[r2SCAN] tetragonal Ta5Ge3 [I4/mcm]: shear modulus = 107 GPa, Young's modulus = 275 GPa